First-principles data

Formula & Space group & Case & Theory & Remark & Result & experiment \\
\hline
full-Heusler MnCo$_2$Si & - & +1% biaxial strain in the (001) plane, other dimensions held & LDA & - & density of states within about 0.2 eV of the Fermi level 0.346 states/eV per atom; mean Fermi velocity 4.597 10⁵ m/s; spin polarisation near the Fermi level 80.96 %; largest spin moment on one atom 2.834 μB & unstrained MnCo2Si (L21, Fm-3m): ordered moment = 3.6 μB (for Mn) \\
monoclinic Al1 As1 P1 Tl1 & Cm, monoclinic & - & HSE06 & - & density 5.636 g/cm³; mean distance to the nearest neighbour 2.450 Å; lattice constant a 13.68 Å; lattice constant b 4.127 Å; lattice constant c 7.147 Å; β of the conventional cell 99.91 ° & - \\
Ta2Pb & I4/mmm & - & PBEsol & - & lowest optical phonon at the zone centre (negative if imaginary) 119.8 cm⁻¹ & - \\
tetragonal Al1 Na1 O4 V1 & I-4, tetragonal & - & r2SCAN & - & formation energy -2.7 eV/atom & - \\
SnPbGe2 & Pmc21 & - & r2SCAN & - & volume 30 Å³/atom & - \\
tetragonal Bi1 F5 K2 O1 & I4mm, tetragonal & - & PBEsol & without LO-TO splitting & highest zone-center phonon 667 cm-1 & - \\
Cr4N & Cmmm & at 2.5 GPa & HSE06 & - & lowest optical phonon at the zone centre (negative if imaginary) -189.7 cm⁻¹ & - \\
rhombohedral ordered HgS$_{0.2}$Te$_{0.8}$ & R3m, rhombohedral & - & PBEsol & - & elastic constant C33 72.99 GPa; elastic constant C44 11.98 GPa; Poisson's ratio (Hill average) 0.360; longitudinal speed of sound in a polycrystal 2.807 km/s; transverse speed of sound in a polycrystal 1.314 km/s; elastic Debye temperature 137.8 K & - \\